| compound | symmetry | case | method | remark | isotropic ²⁷Al hyperfine coupling a [MHz] | axial ²⁷Al hyperfine coupling b (A∥ = a + 2b) [MHz] |
|---|---|---|---|---|---|---|
| wurtzite AlN | P63mc | Os on Al's site, charge -1, spin 1, about C3v symmetry, nucleus: Al with 4 N at 1.82 to 1.90 Å, 3.14 Å from the atom with the most spin, mean of 6 alike | hybrid DFT (HSE06) | the isotropic part lacks core polarization | 8.97 | -0.71 |
| α-Al₂O₃ | R-3c | Si_{Al}–Si_{Al} complex, charge +1, spin 1/2, about C1 symmetry, nucleus: Al with 6 O at 1.84 to 1.98 Å, 3.36 Å from the atom with the most spin | r2SCAN on HSE06 geometries | this charge is never the stable one; the isotropic part lacks core polarization | 18.2 | 1.12 |